At the r2SCAN with HSE06 band edges level, the point defect Se_As in CdGa4As4Se (R3m) (position 3a, x/a = 0, y/b = 0, z/c = 0.05) shows an E(+1/0) - E_VBM of 1.11 eV and an E_CBM - E(+1/0) of 0.00 eV.
According to hybrid DFT (HSE06), Ga on P's site in zinc-blende GaP (F-43m) has an E(+2/+1) - E_VBM of 0.20 eV, an E_CBM - E(+2/+1) of 2.07 eV, an E(+1/0) - E_VBM of 0.53 eV, an E_CBM - E(+1/0) of 1.73 eV, an E(0/-1) - E_VBM of 0.94 eV and an E_CBM - E(0/-1) of 1.32 eV.
According to r2SCAN+rVV10 with HSE06 band edges, interstitial Cd in MgCdTe2 (Cm) (remark: further charges may be stable) has an E(+2/+1) - E_VBM of 1.61 eV, an E_CBM - E(+2/+1) of 0.78 eV, an E(+1/0) - E_VBM of 1.79 eV and an E_CBM - E(+1/0) of 0.60 eV.
According to r2SCAN with HSE06 band edges, interstitial H in chalcopyrite CuGaSe2 (I-42d) has an E(+1/-1) - E_VBM of 0.94 eV and an E_CBM - E(+1/-1) of 0.41 eV.
According to r2SCAN+rVV10 with HSE06 band edges, In on Cd's site in Cu2CdSnTe4 (I-42m) has an E(+1/0) - E_VBM of 0.69 eV and an E_CBM - E(+1/0) of 0.02 eV.
According to DD-RSH-CAM, the point defect V_S in La3ONS2 (C2/m) (4i site at (0.37, 0, 0.52)) (remark: further charges may be stable) has an E(+2/+1) - E_VBM of 2.00 eV, an E_CBM - E(+2/+1) of 1.41 eV, an E(+1/0) - E_VBM of 2.91 eV and an E_CBM - E(+1/0) of 0.50 eV.
According to r2SCAN with HSE06 band edges, the point defect H_i in Ag2ZnSiSe4 (I-4) has an E(+1/-1) - E_VBM of 1.27 eV and an E_CBM - E(+1/-1) of 0.70 eV.
At the PBE0 level, a nearest-neighbor V_Al–N_O pair in theta-aluminium oxide (remark: N_O–v_Al(-3) may not be converged; N_O–v_Al(-4) may not be converged; N_O–v_Al can rearrange into a lower defect) shows an E(-3/-4) - E_VBM of 4.35 eV.
At the hybrid DFT (HSE06) level, the point defect V_O in dicalcium germanate (Pnma) (Wyckoff 8d, x = 0.16, y = 0.54, z = 0.28) (remark: further charges may be stable) shows an E(+2/0) - E_VBM of 2.70 eV and an E_CBM - E(+2/0) of 2.79 eV.
According to hybrid DFT (HSE06), the point defect Sn_i in magnesium tin oxide MgSn2O3 (Pnma) (remark: further charges may be stable) has an E(+2/0) - E_VBM of 0.84 eV and an E_CBM - E(+2/0) of 0.78 eV.
At the hybrid DFT (HSE06) level, the point defect Zr_Sc in scandium indium oxide ScInO3 (R-3) (remark: further charges may be stable) shows an E(+1/0) - E_VBM of 4.85 eV and an E_CBM - E(+1/0) of 0.03 eV.
At the r2SCAN with HSE06 band edges level, the point defect Zr_i in monoclinic zirconium oxide (remark: further charges may be stable) shows an E(+4/+3) - E_VBM of 2.86 eV, an E_CBM - E(+4/+3) of 2.34 eV, an E(+3/+2) - E_VBM of 3.54 eV, an E_CBM - E(+3/+2) of 1.67 eV, an E(+2/+1) - E_VBM of 3.92 eV and an E_CBM - E(+2/+1) of 1.28 eV.
According to r2SCAN with HSE06 band edges, the point defect V_Ta in tantalum cobalt arsenide Ta4Co5As5 (I-4) has an E(-1/-2) - E_VBM of 1.13 eV, an E_CBM - E(-1/-2) of 0.76 eV, an E(-2/-3) - E_VBM of 1.64 eV and an E_CBM - E(-2/-3) of 0.24 eV.
At the hybrid DFT (HSE06) level, the point defect H_i in sodium gold antimonide Na2AuSb (Cmcm) shows an E(+1/0) - E_VBM of 0.67 eV and an E_CBM - E(+1/0) of 0.00 eV.
According to hybrid DFT (HSE06), the point defect Mo_V in brannerite cadmium metavanadate (remark: further charges may be stable) has an E(+1/0) - E_VBM of 2.73 eV and an E_CBM - E(+1/0) of 0.96 eV.
At the hybrid DFT (HSE06) level, F on S's site in Ag2HgSnTe3S (Cm) shows an E(+1/0) - E_VBM of 0.55 eV and an E_CBM - E(+1/0) of 0.00 eV.